| compound | system | method | Ir–Cl separation for the bond that undergoes scission in the reaction [Å] | Mayer bond order (MBO) of the Ir–Cl bond cleaved during the reaction | r(Si–Cl) for the bond made in the reaction [Å] | Si-Cl Mayer bond order (bond formed by the reaction) |
|---|---|---|---|---|---|---|
| the reactant complex of the gas-phase abstraction IrCl(CO)3 + SiH3 → Ir(CO)3 + SiH3Cl | doublet | ωB97X-D3(BJ) | 2.34 | 0.74 | 3.30 | 0.06 |